Computed values

Task: estimate the r2SCAN result for Cr2MnFe in F-43m.
Answer: states at the Fermi level per eV per atom of its element (Cr 3d) 0.56, states at the Fermi level per eV per atom of its element (Mn 3d) 0.29 and states at the Fermi level per eV per atom of its element (Fe 3d) 1.34

Q: What does r2SCAN give for Na4Ga3Si3O12Cl in P-43n?
A: The mean Bader basin volume (Na) is 9.5 Å³, the mean Bader basin volume (Ga) is 9.0 Å³, the mean Bader basin volume (Si) is 2.8 Å³, the mean Bader basin volume (O) is 18.9 Å³ and the mean Bader basin volume (Cl) is 45.2 Å³.

Task: estimate the r²SCAN+rVV10 result for BiSn5Se6 in C2/m.
Answer: calculated band gap 0.00 eV

Task: estimate the r2SCAN result for Ba2Mg12Sn7 in P-3.
Answer: mean Bader basin volume (Ba) 29.7 Å³, mean Bader basin volume (Mg) 8.5 Å³ and mean Bader basin volume (Sn) 56.4 Å³

Q: What does r²SCAN+rVV10 give for NdErSe3 in Cmcm?
A: The hole mass (along c) is 0.31 m_e, the hole mass (along b) is 1.1 m_e and the hole mass (along a) is 1.2 m_e.

Task: estimate the r²SCAN+rVV10 result for Ba4AsP2 in I-42d.
Answer: nearest neighbours (Ba–P) 3.23 Å and nearest neighbours (Ba–As) 3.28 Å

Task: estimate the r2SCAN result for Sc6MgAg5 in Immm.
Answer: mean Bader basin volume (Sc) 12.8 Å³, mean Bader basin volume (Mg) 11.0 Å³ and mean Bader basin volume (Ag) 31.2 Å³

Q: What does HSE06 give for Ba2ZrWO6 in I4/mmm?
A: The calculated band gap is 0.32 eV.

Task: estimate the r2SCAN result for RbTlGeO2S in P-1.
Answer: formation energy -1.34 eV per atom

Task: estimate the r²SCAN+rVV10 result for K3TlCe2S6 in C2/m.
Answer: field gradient Vzz (Tl) 10.4 ×10²¹ V/m² and field gradient's asymmetry (Tl) 0.54

Q: What does r²SCAN+rVV10 shifted to the HSE06 gap give for C3H7KN8O4 in P-1?
A: The onset of direct absorption at 1 per μm is 4.33 eV, the calculated onset above band gap is 0.04 eV, the onset of direct absorption at 10 per μm is 4.38 eV, the direct absorption at 589 nm is 0.00 per μm and the efficiency of an ideal solar cell 0.5 μm thick by direct absorption is 0.0 %.

Q: What does r²SCAN+rVV10 give for C10H12O8 in P-1?
A: The electron mass (along a) is 3.4 m_e and the electron mass (at 12° from [011]) is 15 m_e.

Task: estimate the r2SCAN result for Na3Ag3ZnCl8 in R-3m.
Answer: electron effective mass 0.40 electron masses

Q: What does r2SCAN give for Sc2CuAl9 in P4/mmm?
A: The volume is 16.3 Å³ per atom.

Task: estimate the r2SCAN result for Rb3K(CO3)2 in P-3m1.
Answer: electrons per atom (filled shells, O 2p) 4.9 and band centre from the valence band top (filled shells, O 2p) -2.84 eV

Q: What does r²SCAN+U give for KLaFeAmO6 in F-43m?
A: The volume is 13.5 Å³ per atom.